Computed values

NaGd2IrS2 (sodium gadolinium iridium sulfide) (space group #164) by r²SCAN => calculated minimum direct band gap 0.83 eV
RbZnSb (rubidium zinc antimonide) (space group #187) by PBE => net magnetic moment μ 0.00 μB/atom